Simulation summary

Task: estimate the r2SCAN on HSE06 geometries result for a Ca atom occupying a Sn lattice site in tetragonal rutile tin dioxide (charge -1, spin 1/2, about Cs symmetry, nucleus: Sn with 6 O at 1.96 to 2.14 Å, 2.14 Å from the atom with the most spin) (remark: the isotropic part lacks core polarization).
Answer: isotropic component of the tin-119 hyperfine tensor 124 MHz and ¹¹⁹Sn dipolar hyperfine coupling T (A∥ = a_iso + 2T) 5.13 MHz